Simulation summary

BN (F-43m), Be on B's site next to Mg on B's site, charge -1, spin 1/2, about Cs symmetry, nucleus: B with 4 N at 1.49 to 1.58 Å, 1.49 Å from the atom with the most spin, mean of 2 alike; HSE06; ¹¹B nuclear quadrupole coupling eQV_zz/h -0.37 MHz; nuclear quadrupole coupling asymmetry η 0.50; Voronoi atomic spin population ρ -0.007 electrons; s contribution to the site's PAW-sphere spin magnetisation -0.004 electrons; p contribution to the site's PAW-sphere spin magnetisation -0.013 electrons